| crystal | symmetry | functional | remark | enthalpy of mixing ΔH<sub>mix</sub> from the Amm2 end members Pb<sub>3</sub>HgSeTe<sub>3</sub> and Pb<sub>3</sub>CdSeTe<sub>3</sub> [meV atom⁻¹] |
|---|---|---|---|---|
| Pb6CdHgSe2Te6 | Imm2 | DFT-PBE | doubtful: it includes the strain energy of another functional's geometry | -0.043 |